Task: estimate the r2SCAN result for a Zn atom (bonded to 4 O; 2.40 Å from the defect) at interstitial H (charge +1; as a hydroxyl; nearest metals Zn at 2.4 Å, Zn at 2.5 Å, Zn at 2.6 Å, Zn at 2.8 Å and Zn at 2.9 Å) in amorphous phase of In-Ga-Zn-O with 1:3:6 cation stoichiometry (remark: not checked against measurements; a learned potential made the glass; includes a lasting rearrangement of the glass; without the cell's charged background, about 0.2 eV higher per unit of positive charge; with the core hole its sign may differ).
Answer: Zn 1s BE shift (initial state only) vs. mean Zn BE of the defect-free film -0.17 eV and defect-induced initial-state shift in the Zn 1s binding energy of the same atom -0.14 eV

Q: What does r2SCAN give for a Zn atom (bonded to 4 O; 3.93 Å from the defect) at an O vacancy holding two H (charge +2; as one H on metal and a hydroxyl; the missing O was bonded to 3 In and 1 Zn; nearest metals In at 2.1 Å, In at 2.1 Å, In at 2.6 Å, Zn at 2.7 Å and Ga at 3.2 Å) in a-InGaZnO4 cooled at a rate of 3 × 10¹² K/s (remark: not checked against measurements; a learned potential made the glass; without the cell's charged background, about 0.2 eV higher per unit of positive charge; with the core hole its sign may differ)?
A: The Zn 1s BE shift (initial state only) vs. mean Zn BE of the defect-free film is -0.05 eV and the defect-induced initial-state shift in the Zn 1s binding energy of the same atom is 0.23 eV.

Q: What does r2SCAN give for a Zn atom (bonded to 4 O; 3.08 Å from the defect) at an O vacancy holding two H (charge 0; as two H on metals; the missing O was bonded to 3 In; nearest metals In at 2.0 Å, In at 2.3 Å, In at 2.8 Å, Zn at 3.5 Å and Zn at 3.6 Å) in amorphous In-Zn oxide (In:Zn = 1:5) (remark: not checked against measurements; a learned potential made the glass; with the core hole its sign may differ)?
A: The Zn 1s BE shift (initial state only) vs. mean Zn BE of the defect-free film is 0.22 eV and the defect-induced initial-state shift in the Zn 1s binding energy of the same atom is 0.18 eV.

Task: estimate the r2SCAN result for a Zn atom (neighbours O at 1.98, 2.06, 2.09 and 2.19 Å; H at 1.81 Å; nearest metal In at 3.15 Å; 1.81 Å from the defect) at interstitial H (charge -1; as H on metal; nearest metals Zn at 1.8 Å, In at 1.9 Å, Ga at 2.9 Å, Zn at 3.1 Å and In at 3.1 Å) in amorphous phase of In-Ga-Zn-O with 3:2:1 cation stoichiometry (remark: not checked against measurements; a learned potential made the glass; usually not the lowest form at this charge; without the cell's charged background, about 0.2 eV higher per unit of positive charge; with the core hole its sign may differ).
Answer: Zn 1s BE shift (initial state only) vs. mean Zn BE of the defect-free film 0.13 eV and defect-induced initial-state shift in the Zn 1s binding energy of the same atom 0.08 eV